Calculated properties

* trigonal KPtO6I (space group P312), +1.5% biaxial strain in the (11-20) plane, other dimensions held: r2SCAN static dielectric constant κ 7.1
* trigonal CsMgSbCl6 (space group P312): r2SCAN static dielectric constant κ 9.1
* orthorhombic LaLu3O6 (space group Pmn2_1), +1% biaxial strain in the (100) plane: PBEsol static dielectric constant κ 27.3
* orthorhombic MgCd5Te6 (space group C222): PBEsol (remark: doubtful) static dielectric constant κ 11.0